Simulation summary

Within SevenNet-l3i5 (machine-learned potential), MoSiC2 in P63mc is found to have a formation energy of 0.20 eV/atom.
As2SSe2 in C2/m, monoclinic was studied in HSE06+D3(BJ), where its formation energy equals -0.14 eV/atom.
Nb8Ga in Fmmm, orthorhombic was studied in optB86b-vdW (remark: doubtful: it includes the strain energy of another functional's geometry), where its formation energy equals -0.05 eV/atom.
ordered Hf0.5Ti0.5Ga in P4/mmm, tetragonal was studied in SevenNet-0 (machine-learned potential), where its formation energy equals -0.51 eV/atom.
Within r²SCAN, InSnBi in F-43m is found to have a formation energy of 0.19 eV/atom.
Within PBEsol+D3, Rb6Au4BrCl in I4/mmm, tetragonal is found to have a formation energy of -0.72 eV/atom.
Within LAK, MgZrAg in P63/mmc is found to have a formation energy of 0.04 eV/atom.
Hg2SnGeAs4 in I-4 was studied in r2SCAN+rVV10, where its formation energy equals -0.01 eV/atom.
In5N2P2Sb in R3m was studied in HSE06, where its formation energy equals 0.12 eV/atom.
KNaH4N2 in Pm, monoclinic was studied in HSE06 (remark: doubtful: it includes the strain energy of another functional's geometry), where its formation energy equals -0.33 eV/atom.
Within PET-MAD-S 1.6 (machine-learned potential), ordered Cd0.5Hg0.5Se in Cm, monoclinic is found to have a formation energy of -0.51 eV/atom.
Within r2SCAN+D3(BJ)-ATM, V2Ru5Ir in Amm2, orthorhombic is found to have a formation energy of -0.20 eV/atom.
HfTiSi in Ima2, orthorhombic was studied in PBEsol, where its formation energy equals -0.74 eV/atom.
Rh2CuZn3 in Cmmm, orthorhombic was studied in RPA@r2SCAN, where its formation energy equals -0.40 eV/atom.
Within PBEsol, CsPH2 in Imm2, orthorhombic is found to have a formation energy of -0.30 eV/atom.
In2Ga2BSb5 in I-4m2 was studied in LAK (remark: doubtful: it includes the strain energy of another functional's geometry), where its formation energy equals -0.01 eV/atom.
Within LDA, elpasolite cesium sodium indium chloride (remark: doubtful: it includes the strain energy of another functional's geometry) is found to have a formation energy of -1.85 eV/atom.
V2Pt3Ir3 in P-6m2, hexagonal was studied in r²SCAN, where its formation energy equals -0.46 eV/atom.
Within SCAN, CsRbK2O4 in C2, monoclinic is found to have a formation energy of -1.21 eV/atom.
Within LDA, Ta2MoSi2 in P4/mbm, tetragonal is found to have a formation energy of -0.53 eV/atom.
RhIn in P2_13, cubic was studied in PET-OMat-S (machine-learned potential), where its formation energy equals -0.29 eV/atom.
Within HSE06, SrCaSn2Te4 in P2/m, monoclinic is found to have a formation energy of -1.03 eV/atom.
Within vdW-DF, MgHg2Zn2S5 in R3m, rhombohedral is found to have a formation energy of -0.85 eV/atom.
HfTaWMo in Pmmm, orthorhombic was studied in rSCAN, where its formation energy equals 0.01 eV/atom.